DFT results

Zr3NbC2N2 in P-6m2 / r2SCAN+SOC / electronic density of states near the Fermi level (within about 0.4 eV): 0.301 states/eV per atom
Ti2W2C3 in R3m, neutral C vacancy (next to 6 Ti), 28-atom cell / DFT (PBEsol) (remark: doubtful: the average over energy may be far from the value at the Fermi level itself, and can even change the other way) / electronic density of states near the Fermi level (within about 0.4 eV): 0.500 states/eV per atom